Computed values

formula, space group, case, theory, result
Mn3AlC, Pm-3m, (100) surface, RPBE, adsorption energy of atomic hydrogen at the GGA-RPBE level -0.28 eV
BaRu2Si2 (111), Fddd, slab: large, RPBE, adsorption energy of atomic hydrogen at the GGA-RPBE level -0.78 eV; adsorption energy of atomic nitrogen at the GGA-RPBE level -0.16 eV; hydrogen adsorption energy minus nitrogen adsorption energy calculated with the RPBE functional -0.62 eV